Crystal; Symmetry; Functional; Remark; Magnetic moment per atom [μ_B/atom]
Se4TiZr; P2/m, No. 10; r2SCAN+rVV10; -; 0.0
O5TeZr; C2/c, No. 15; r²SCAN; -; 0.0
Bi2C3Hf2Zr2; P-3m1, No. 164; GGA-PBEsol; -; 0.0
BHf2Te MAX phase; -; r²SCAN; -; 0.0
BiKO3; Cmcm, No. 63; HSE06; -; 0.0
Na4Ni7O16; P-1, No. 2; r2SCAN+U; -; 0.0
Ca7Mn8O48Si17; P1, No. 1; r2SCAN+U; the magnetic order is undecided; 0.1
InIrLa; P6_3/mmc, No. 194; r²SCAN; -; 0.0
Al3La2O9Sr; P-3m1, No. 164; r²SCAN; the magnetic order is undecided; 0.1
Al8Zn5; I4/m, No. 87; r²SCAN; -; 0.0
Ba31KN32PTi7; P1, No. 1; r2SCANh; -; 0.0
AgNb3O12Th2; C2/c, No. 15; r²SCAN; -; 0.0
Lu2W3O12; R-3c; r²SCAN; -; 0.0
BaHfN2; R-3m, No. 166; r²SCAN; -; 0.0
BiGa16Y7; P6/mmm, No. 191; r²SCAN; -; 0.0
Pd8Be7Zn; Pm-3m; r²SCAN; -; 0.0
Ni4Pd5Ti2Zn; P4/mmm, No. 123; r²SCAN; the magnetic order is undecided; 0.1
AsPbPd5; P4/mmm, No. 123; r²SCAN; -; 0.0
Pt8Rh15Sn5; R-3m, No. 166; r²SCAN; -; 0.0
IrO4V; P2_1, No. 4; r2SCAN+U; -; 0.0
GeSc2Tc3; P6_3/mmc, No. 194; r²SCAN; -; 0.0
Cu3Hf4K5O12; P-62m, No. 189; HSEsol; -; 0.0
Br5Cs2Tl; Pnma, No. 62; r2SCAN+rVV10; -; 0.0
Si6TaW2; C222, No. 21; r2SCAN+rVV10; -; 0.0
Cl2Nd3Zn2; I4/mmm, No. 139; r2SCAN+rVV10; "4f moments left out; the magnetic order is undecided"; 0.0
BiGeTe3; R-3, No. 148; optB86b-vdW; -; 0.0
Lu3Pd; Pnma, No. 62; r2SCAN+rVV10; the magnetic order is undecided; 0.1
Bi7IrK8Mg8; P4mm, No. 99; r2SCAN+rVV10; -; 0.0
O47RuSb32; P1, No. 1; r2SCANh; -; 0.0
Mn2O3; C2/c, No. 15; HSE06; -; 0.0
Al3Mo8N16; P2/m; r²SCAN; -; 0.0
Ca5O13V3; P-6, No. 174; r²SCAN; -; 0.0